DFT results

formula & space group & system & theory & result \\
\hline
C1 Nb1 Si1 Sn1 & #25 & - & vdW-DF-cx & density of states within about 0.2 eV of the Fermi level 0.620 states/eV per atom; mean Fermi velocity 3.359 10⁵ m/s \\
Bi2 Sb1 Te3 & #164 & -2.4% (0001) biaxial strain, out-of-plane dimension fixed & r²SCAN+rVV10 & density of states within about 0.2 eV of the Fermi level 0.585 states/eV per atom \\
Ag3 Pt1 & #10 & - & optB88-vdW & density of states within about 0.2 eV of the Fermi level 0.334 states/eV per atom; mean Fermi velocity 8.277 10⁵ m/s \\
As2 Co1 Mn1 Sr1 & #119 & (001) plane strained biaxially by +0.8% & GGA-PBEsol & density of states within about 0.2 eV of the Fermi level 0.594 states/eV per atom; mean in-plane stress, positive in tension 0.013 GPa \\